First-principles data

When BaSrPCl [R3m] is calculated with TASK, the mean electron effective mass is 0.51 electron masses. When orthorhombic Ta4Mo3Pt [Pmmm] is calculated with MACE-MPA-0 (machine-learned potential), the formation energy is -0.30 eV per atom. When tetragonal CdZn2Ga [P4/mmm] (cell parameters taken from AuZn2Ga) is calculated with r2SCAN+SOC (remark: doubtful), the mean Fermi velocity is 14.05 10⁵ m/s. We ran OFR2 on orthorhombic ZrNbWPd [Immm] and found that its calculated band gap is 0.00 eV.